{"formula": "Sr4Ca4Mg", "sg": "I4/mmm, no. 139", "xc": "r²SCAN", "volume-normalized absorption cross section of a small nanosphere in water (400–700 nm) [μm²/μm³]": 70, "volume-normalized absorption cross section of a small nanosphere in water (700–1350 nm) [μm²/μm³]": 6.7}
{"formula": "BaMg2PdAl", "sg": "P4/mmm", "xc": "r²SCAN", "volume-normalized absorption cross section of a small nanosphere in water (400–700 nm) [μm²/μm³]": 14, "volume-normalized absorption cross section of a small nanosphere in water (700–1350 nm) [μm²/μm³]": 6.4}
{"formula": "TiV5Ga2", "sg": "P-4m2, no. 115", "xc": "r²SCAN", "volume-normalized absorption cross section of a small nanosphere in water (400–700 nm) [μm²/μm³]": 12, "volume-normalized absorption cross section of a small nanosphere in water (700–1350 nm) [μm²/μm³]": 4.4}
{"formula": "NiZnAl4", "sg": "I4_1/amd, no. 141", "xc": "r²SCAN", "volume-normalized absorption cross section of a small nanosphere in water (400–700 nm) [μm²/μm³]": 10, "volume-normalized absorption cross section of a small nanosphere in water (700–1350 nm) [μm²/μm³]": 8.6}
{"formula": "CaScAl4", "sg": "F-43m", "xc": "r²SCAN", "volume-normalized absorption cross section of a small nanosphere in water (400–700 nm) [μm²/μm³]": 12, "volume-normalized absorption cross section of a small nanosphere in water (700–1350 nm) [μm²/μm³]": 6.1}
{"formula": "PrTl", "sg": "Pm-3m, no. 221", "xc": "r²SCAN", "volume-normalized absorption cross section of a small nanosphere in water (400–700 nm) [μm²/μm³]": 17, "volume-normalized absorption cross section of a small nanosphere in water (700–1350 nm) [μm²/μm³]": 3.7}
{"formula": "Sr2Pd4GaAs3", "sg": "P-4m2, no. 115", "xc": "r²SCAN", "volume-normalized absorption cross section of a small nanosphere in water (400–700 nm) [μm²/μm³]": 34, "volume-normalized absorption cross section of a small nanosphere in water (700–1350 nm) [μm²/μm³]": 6.6}
{"formula": "SrAgGa4", "sg": "Cmcm, no. 63", "xc": "r²SCAN", "volume-normalized absorption cross section of a small nanosphere in water (400–700 nm) [μm²/μm³]": 12, "volume-normalized absorption cross section of a small nanosphere in water (700–1350 nm) [μm²/μm³]": 2.6}
{"formula": "Sc2TiAuO", "sg": "P4/mmm, no. 123", "xc": "r²SCAN", "volume-normalized absorption cross section of a small nanosphere in water (400–700 nm) [μm²/μm³]": 20, "volume-normalized absorption cross section of a small nanosphere in water (700–1350 nm) [μm²/μm³]": 5.5}
{"formula": "BaCa2Au3", "sg": "Cmmm, no. 65", "xc": "r²SCAN", "volume-normalized absorption cross section of a small nanosphere in water (400–700 nm) [μm²/μm³]": 33, "volume-normalized absorption cross section of a small nanosphere in water (700–1350 nm) [μm²/μm³]": 7.9}
{"formula": "TiNbAu4", "sg": "P4/mmm, no. 123", "xc": "r²SCAN", "volume-normalized absorption cross section of a small nanosphere in water (400–700 nm) [μm²/μm³]": 21, "volume-normalized absorption cross section of a small nanosphere in water (700–1350 nm) [μm²/μm³]": 5.4}
{"formula": "Nb4SnC2Bi", "sg": "P-6m2, no. 187", "xc": "r²SCAN", "volume-normalized absorption cross section of a small nanosphere in water (400–700 nm) [μm²/μm³]": 15, "volume-normalized absorption cross section of a small nanosphere in water (700–1350 nm) [μm²/μm³]": 4.6}
{"formula": "Y2Ir3Si", "sg": "R-3m", "xc": "r²SCAN", "volume-normalized absorption cross section of a small nanosphere in water (400–700 nm) [μm²/μm³]": 14, "volume-normalized absorption cross section of a small nanosphere in water (700–1350 nm) [μm²/μm³]": 4.2}
{"formula": "YPd14Sn", "sg": "P4/mmm", "xc": "r²SCAN", "volume-normalized absorption cross section of a small nanosphere in water (400–700 nm) [μm²/μm³]": 19, "volume-normalized absorption cross section of a small nanosphere in water (700–1350 nm) [μm²/μm³]": 4.3}
{"formula": "Mg3RhPt2In3", "sg": "P-62m, no. 189", "xc": "r²SCAN", "volume-normalized absorption cross section of a small nanosphere in water (400–700 nm) [μm²/μm³]": 22, "volume-normalized absorption cross section of a small nanosphere in water (700–1350 nm) [μm²/μm³]": 3.8}
{"formula": "CaPdAgZn", "sg": "R3m, no. 160", "xc": "r²SCAN", "volume-normalized absorption cross section of a small nanosphere in water (400–700 nm) [μm²/μm³]": 34, "volume-normalized absorption cross section of a small nanosphere in water (700–1350 nm) [μm²/μm³]": 6.9}
{"formula": "Zr2IrCu", "sg": "P2_1/m, no. 11", "xc": "r²SCAN", "volume-normalized absorption cross section of a small nanosphere in water (400–700 nm) [μm²/μm³]": 14, "volume-normalized absorption cross section of a small nanosphere in water (700–1350 nm) [μm²/μm³]": 5.1}
{"formula": "AgAl3", "sg": "P-1, no. 2", "xc": "r²SCAN", "volume-normalized absorption cross section of a small nanosphere in water (400–700 nm) [μm²/μm³]": 7.2, "volume-normalized absorption cross section of a small nanosphere in water (700–1350 nm) [μm²/μm³]": 1.6}
{"formula": "LaMnNiC2", "sg": "I-4m2", "xc": "r²SCAN", "volume-normalized absorption cross section of a small nanosphere in water (400–700 nm) [μm²/μm³]": 19, "volume-normalized absorption cross section of a small nanosphere in water (700–1350 nm) [μm²/μm³]": 6.0}
{"formula": "Ca2Pd6SiP", "sg": "Pmmn", "xc": "r²SCAN", "volume-normalized absorption cross section of a small nanosphere in water (400–700 nm) [μm²/μm³]": 20, "volume-normalized absorption cross section of a small nanosphere in water (700–1350 nm) [μm²/μm³]": 8.0}
{"formula": "NiCu4Zn3", "sg": "Immm, no. 71", "xc": "r²SCAN", "volume-normalized absorption cross section of a small nanosphere in water (400–700 nm) [μm²/μm³]": 24, "volume-normalized absorption cross section of a small nanosphere in water (700–1350 nm) [μm²/μm³]": 2.6}
{"formula": "HfAgGa2", "sg": "P4/mmm, no. 123", "xc": "r²SCAN", "volume-normalized absorption cross section of a small nanosphere in water (400–700 nm) [μm²/μm³]": 13, "volume-normalized absorption cross section of a small nanosphere in water (700–1350 nm) [μm²/μm³]": 5.9}
{"formula": "TiWMnFe", "sg": "F-43m, no. 216", "xc": "r²SCAN", "volume-normalized absorption cross section of a small nanosphere in water (400–700 nm) [μm²/μm³]": 8.3, "volume-normalized absorption cross section of a small nanosphere in water (700–1350 nm) [μm²/μm³]": 3.2}
{"formula": "CaMg", "sg": "Pm-3m, no. 221", "xc": "r²SCAN", "volume-normalized absorption cross section of a small nanosphere in water (400–700 nm) [μm²/μm³]": 34, "volume-normalized absorption cross section of a small nanosphere in water (700–1350 nm) [μm²/μm³]": 7.5}